HfO2(001) (monoclinic, aminated, 3.8 bridging NH2 + 3.8 bridging OH per nm²), C atom (in C5H7O2; bonded to O and 2 C; one of 2 alike) of reacted acetylacetone (enol) (split into C5H7O2 (on Hf) and H (on N)), coverage = 0.95/nm2 by HSE06 ΔSCF on r²SCAN+rVV10 geometries (remark: its lab check passed, but had no case like this; the surface is metastable, as it has a lower form; other products may be lower; less sure, as electrons probably drifted into a level that the hole pulls down) → binding energy E_b of the carbon 1s level with respect to the vacuum level of the surface without adsorbates (calibrated to one measured line) 292.12 eV
gaseous TiH, name: titanium monohydride by binary-encounter-Bethe (BEB) theory on Hartree-Fock orbitals with an ωB97M-V threshold (remark: not checked against measurements; Hartree-Fock's electronic state may differ from DFT's) → total ionisation cross section σ_ion for 50 eV electrons 5.52 Å², total ionisation cross section σ_ion for 70 eV electrons 5.33 Å², total ionisation cross section σ_ion for 100 eV electrons 4.88 Å², total ionisation cross section σ_ion for 200 eV electrons 3.68 Å², total ionisation cross section σ_ion for 500 eV electrons 2.13 Å², total ionisation cross section σ_ion for 1000 eV electrons 1.29 Å²
the aqueous cleavage of the Si-N bond of Si(NHSiH3)2(NH2)-NH2 (a cluster model of silicon nitride) by OH⁻, 3 further explicit waters, etchant at 1 mol/L, associative path by r²SCAN-D4/SMD//B3LYP-D4 (remark: this method missed its lab check; in ωB97M-V/SMD it lies below a neighboring minimum, so is no barrier from that side) → TS2 free energy referenced to the free reactants (H-transfer step, T = 25 °C) 27.4 kJ/mol, Gibbs free energy change from the isolated reactants to transition state 3 (silicon–nitrogen bond scission) at 25 °C 6.1 kJ/mol
amorphous InGaO_x (In/Ga = 1/5), Ga atom (with a share of the trapped electrons; neighbours O at 1.84, 1.89 and 2.03 Å; nearest metal Ga at 2.57 Å; 1.54 Å from the defect) at an O vacancy (charge 0; the missing O was bonded to 3 Ga; nearest metals Ga at 1.4 Å, Ga at 1.5 Å, Ga at 2.3 Å, Ga at 2.7 Å and Ga at 3.4 Å) by LAK on r²SCAN geometries (remark: such values missed their lab check; a learned potential made the glass; includes a lasting rearrangement of the glass) → NQCC C_Q for Ga-71 -28.0 MHz, asymmetry parameter η of the electric field gradient tensor 0.83
fluorinated bixbyite Y2O3(111) surface with 3.1 bridging F/nm², etch step HCl(g) → Cl (on 3 Y) + H (on 1 O) (HCl splitting its H-Cl bond, starting over Y and O), simulation box with 1.94 nm² in-plane area by r²SCAN+rVV10 (remark: not checked against measurements) → relative energy of the product (separated reactants = 0) -2.72 eV
clean Rh(111), Si atom (bonded to 3 N, and to 2 Rh of the surface) of intact adsorbed SiH(NMe2)3, coverage = 1.01/nm2 by r²SCAN ΔSCF on r²SCAN+rVV10 geometries (remark: not checked against measurements; partly dissociated, with a bond stretched by over 18%; at best metastable, as a reacted form is lower) → core-level Si 2p3/2 binding-energy shift (relative to Si bonded to H and 3 N in gaseous SiH(NMe2)3, after adding the adsorbate-free surface's work function) -0.68 eV, initial-state part of the Si 2p3/2 shift (relative to Si bonded to H and 3 N in gaseous SiH(NMe2)3, after adding the adsorbate-free surface's work function) 2.33 eV, final-state (screening) part of the Si 2p3/2 shift (relative to Si bonded to H and 3 N in gaseous SiH(NMe2)3, after adding the adsorbate-free surface's work function) -3.01 eV
alpha-quartz silicon dioxide, Cu at the Si position (Cu_Si), charge -1, spin 1, about C2 symmetry, nucleus: Si with 4 O at 1.59 to 1.63 Å, 3.11 Å from the atom with the most spin, mean of 2 alike by PBEsol on HSE06 geometries → net unpaired spin inside the atomic Voronoi polyhedron 0.010 electrons
the gas-phase reaction SiCl3(CH2CH2CH3) + Si(OH)2(OSiH3)2 → Si(OH)(OSiH3)2(OSiCl2(CH2CH2CH3)) + HCl, second reactant: a molecular model of a geminal silanol; surface modeled: silica by ωB97X-D3(BJ) → ΔS of reaction at 1 bar and 298 K -61.5 J/(mol K), ΔZPE of reaction -7.5 kJ/mol
gas-phase dissociative ionization e⁻ + AlH2Et → AlH2 + C2H5⁺ + 2 e⁻ by CCSD(T)//ωB97X-D3(BJ) (remark: not checked against measurements) → thermochemical reaction threshold ΔE(0 K) 11.35 eV
p(2×1)-O/Mo(110) (0.5 ML, threefold hollow), surface Mo atom (bonded to O and 10 Mo, and to Cl of the adsorbate; 1.1 Å below the adsorbate-free surface's top heavy atom; one of 2 alike) beside adsorbed atomic Cl, coverage = 0.89/nm2 by r²SCAN ΔSCF on r²SCAN+rVV10 geometries → BE(Mo 3d5/2) relative to the Fermi edge with single-line experimental calibration 228.09 eV, Mo 3d5/2 CLS relative to the substrate component 0.19 eV, initial-state Mo 3d5/2 chemical shift referenced to the substrate signal 0.34 eV, core-hole screening contribution to the Mo 3d5/2 BE shift relative to the substrate signal -0.15 eV
bare W(110), inhibitor layer of acetone (bound by acetone → C3H5O* + ½ H2), 1.48 nm² cell by optB88-vdW//r²SCAN+rVV10 (remark: r2SCAN+rVV10 missed its lab check on layers' densities and losses) → saturation packing density, limited by available sites or by a loss of over 1.9 eV in energy gain relative to the first molecule 4.7 molecules per nm²
reaction CH2CC* + O* → CHCC* + OH* on the Ru(10-15) surface by optB88-vdW//rev-vdW-DF2 (remark: the same calculation in rev-vdW-DF2 missed its lab check; a much lower path may exist) → reaction barrier referenced to the separately adsorbed reactants 1.92 eV
O-atom transfer WO2Cl2(g) + CO(g) → WOCl2(g) + CO2(g) by CCSD(T)//ωB97X-D3(BJ) (remark: the same calculation in ωB97M-V missed its lab check on transition metals' reaction enthalpies; strong spin-orbit coupling is left out) → ΔH_rxn at 298 K 160.8 kJ/mol
an adlayer of C6H6 on Al-terminated Al3Ti(110), 1.4 nm² cell by r²SCAN+rVV10//rev-vdW-DF2 (remark: not checked against measurements) → average adsorption energy per adsorbate at a coverage of 0.7 nm⁻² (negative if bound) -0.52 eV, average adsorption energy per adsorbate at a coverage of 1.4 nm⁻² (negative if bound) -0.51 eV, average adsorption energy per adsorbate at a coverage of 2.1 nm⁻² (negative if bound) -0.50 eV
anatase TiO2 supercell of 16 formula units with 2 Ga and 1 W substituting for Ti, lowest-energy configuration found, relaxed to zero stress, space group P-4m2, parent anatase axes with a ≤ b by r²SCAN+rVV10 (remark: not checked against measurements) → unit cell parameter a 3.773 Å, b-axis lattice constant 3.773 Å, unit-cell dimension c 9.594 Å, cell volume per formula unit 34.14 Å3
reaction ScCp2Cl(g) + 12 Al(CH3)2Cl(g) → Al3Sc(s) + 2 AlCp(g) + 6 Al(CH3)Cl2(g) + AlCl(g) + 18 CH3(g) by ωB97M-V with measured sublimation enthalpies and rev-vdW-DF2's formation energy of the solid (remark: this method missed its lab check) → reaction enthalpy at 298 K 36.83 eV
YPd (space group Cmcm), r2SCAN-optimized geometry with lattice parameters a < c < b by r2SCAN meta-GGA → Sharvin conductance per unit area through the (111) plane 0.670 ×10¹⁵ S/m²
amorphous In-Ga-Zn oxide (In:Ga:Zn = 5:1:6), O atom (bonded to 1 In and 3 Zn; 3.10 Å from the defect) at an O vacancy (charge +2; the missing O was bonded to 4 In; nearest metals In at 1.8 Å, In at 2.2 Å, In at 2.2 Å, In at 2.8 Å and In at 3.6 Å) by r2SCAN meta-GGA (remark: not checked against measurements; a learned potential made the glass; includes a lasting rearrangement of the glass; without the cell's charged background, about 0.2 eV higher per unit of positive charge; with the core hole its sign may differ) → O 1s XPS binding energy shift (initial-state approximation) referenced to the mean of all O sites in the defect-free film 0.32 eV, initial-state oxygen 1s core-electron binding energy minus that of the same atom without the defect -0.10 eV
amorphous oxide with a metal composition of In:Ga:Zn = 1:4:1, O atom (bonded to 2 Ga and 1 Zn; 2.70 Å from the defect) at an O vacancy (charge 0; the missing O was bonded to 1 In and 1 Ga; nearest metals Ga at 1.6 Å, In at 1.7 Å, Ga at 2.8 Å, Zn at 3.0 Å and Ga at 3.7 Å) by LAK on r²SCAN geometries (remark: such values missed their lab check; a learned potential made the glass) → ¹⁷O C_Q 4.81 MHz
the gas-phase dissociative electron attachment e⁻ + FeCp(OH) → Fe(OH)⁻ + Cp by r²SCAN-D4//ωB97X-D3(BJ) (remark: not checked against measurements) → thermochemical reaction threshold ΔE(0 K) 2.41 eV
surface decomposition of SiCl3* to SiCl2* + Cl* on the Si termination of NbSi2(10-12) by optB88-vdW//rev-vdW-DF2 (remark: not checked against measurements) → ΔE_r (each adsorbed species calculated separately) -0.38 eV
gaseous InCl(NEtMe), name: chloro(ethylmethylamido)indium by r²SCAN-D4//ωB97X-D3(BJ) (remark: not checked against measurements; the ion is at best metastable) → adiabatic ionization energy (AIE) including structural rearrangement of the cation 7.27 eV
gas-phase reaction between IrCl3 and SiH3 yielding IrCl2 and SiH3Cl by abstraction by ωB97X-D3(BJ) → Hirshfeld stockholder charge on the first product's iridium atom 0.27 e, Si-Cl distance (new bond, second product) 2.05 Å, MBO(Si–Cl) for the new bond in the second product 1.13, Hirshfeld charge of the silicon atom in the second product 0.34 e
the Σ19 (116)[1-10] symmetric tilt grain boundary in CsCl-type NiAl by r2SCAN meta-GGA (remark: not checked against measurements) → GB energy 1.153 J m⁻², interfacial excess volume per unit area 0.29 Å
F–Sb pair (neutral atoms, isolated), lowest electronic state found, unrestricted calculation by scalar-relativistic r²SCAN → net number of unpaired electrons at 1.1 Å 2, net number of unpaired electrons at 1.2 Å 2, net number of unpaired electrons at 1.3 Å 2, net number of unpaired electrons at 1.4 Å 2, net number of unpaired electrons at 1.5 Å 2, net number of unpaired electrons at 1.6 Å 2
amorphous In-Ga-Zn oxide (In:Ga:Zn = 1:1:4), O atom (bonded to 1 Ga and 3 Zn; 3.57 Å from the defect) at an O vacancy (charge +2; the missing O was bonded to 1 Ga and 3 Zn; nearest metals Zn at 1.8 Å, Zn at 2.3 Å, Zn at 2.3 Å, Ga at 2.3 Å and Ga at 3.2 Å) by r2SCAN meta-GGA (remark: not checked against measurements; a learned potential made the glass; includes a lasting rearrangement of the glass; without the cell's charged background, about 0.2 eV higher per unit of positive charge; with the core hole its sign may differ) → O 1s XPS binding energy shift (initial-state approximation) referenced to the mean of all O sites in the defect-free film 0.55 eV, initial-state oxygen 1s core-electron binding energy minus that of the same atom without the defect -0.10 eV
a Si dangling bond (backed by three Si) near the interface of HfO2/SiO2 on Si(001), 0.6 Å into the Si from interface 4, the lower (001) face of Si against SiO2, total charge 0, reaction: Si• + H2O → Si-OH + H by HISS (remark: one path at one site in one model; the released atom ends up bonded, not free; not checked against measurements) → forward energy barrier 1.36 eV, activation energy for the reverse reaction, E_a,r 1.03 eV, reaction energy 0.32 eV
the reaction HfNI* → HfN* + I* on Hf/N-terminated HfN(100) by RPBE//rev-vdW-DF2 (remark: this method puts whole depositions too far uphill; the program warned about an electronic state) → ΔE_r (each adsorbed species calculated separately) 0.22 eV
rock-salt zirconium mononitride, He interstitial migration, path: the lowest for long-range travel by r2SCAN meta-GGA (remark: not checked against measurements) → minimum eigenvalue of ΔP_ij = P_ij(saddle) − ⟨P_ij(ground state)⟩, averaged over orientations, P being the elastic dipole tensor (positive for expansion) -6.3 eV, middle principal value of the elastic dipole difference between the transition state and the orientational average of the ground state, positive for expansion 8.5 eV, highest principal value of the activation elastic dipole tensor (saddle point minus orientation-averaged ground state, positive for expansion) 10.7 eV
gaseous Co(OMe), name: methoxocobalt by B2GP-PLYP-D3(BJ)//ωB97X-D3(BJ) (remark: not checked against measurements; a ground state's spin is unsure; not a one-electron transition, so may not be a spectrum's first strong band) → vertical ionization potential 7.62 eV
wurtzite Al0.67Sc0.33N with Si on 4.17% of the cation sites and C on 4.17% of the anion sites, fully relaxed, single Al30Sc16Si2C2N46 SQS by r²SCAN+rVV10 → (Z*_11 + Z*_22)/2 of N, mean, with axis 3 along c -2.80 e, mean Z*_∥(N), parallel to c -2.94 e, (Z*_11 + Z*_22)/2 of C, mean, with axis 3 along c -2.57 e, mean Z*_∥(C), parallel to c -3.32 e
bare RuAl(110), surface Al atom (bonded to 6 Ru and 4 Al, and to Ga of the adsorbate; 0.1 Å below the adsorbate-free surface's top heavy atom) beside intact adsorbed GaEt3, coverage 1.00 per nm² by PBEsol ΔSCF on r²SCAN+rVV10 geometries (remark: its lab check passed, but had no case like this; partly dissociated, with a bond stretched by over 18%; at best metastable, as a reacted form is lower) → Al 2p3/2 CLS relative to the substrate component 0.21 eV